Calculated properties

a near-interface Ge vacancy in SiO₂/Si₀.₇₅Ge₀.₂₅(110) (Si₀.₇₅Ge₀.₂₅ pseudomorphic to Si) (depth in Si₀.₇₅Ge₀.₂₅ = 8.7 Å relative to interface 1, first-shell neighbours 2×Ge, 2×Si) was studied in r²SCAN (remark: one site in one model; one charge is only metastable; the same calculation in HSE06 missed its lab check), where its thermodynamic charge transition level ε(+2/+1) referenced to the Si₀.₇₅Ge₀.₂₅ valence band maximum equals -0.46 eV, its thermodynamic charge transition level ε(+1/0) referenced to the Si₀.₇₅Ge₀.₂₅ valence band maximum equals -0.26 eV, its thermodynamic charge transition level ε(-1/-2) referenced to the Si₀.₇₅Ge₀.₂₅ valence band maximum equals 0.64 eV and its thermodynamic charge transition level ε(-2/-3) referenced to the Si₀.₇₅Ge₀.₂₅ valence band maximum equals 0.93 eV.